Simulation summary

Crystal & Symmetry & Theory & Compression modulus [GPa] \\
\hline
SnSb & R3m & rVV10 & 30 \\
intermetallic FePtNi$_{4}$ & C2/m, #12 & EAM (force field) & 188 \\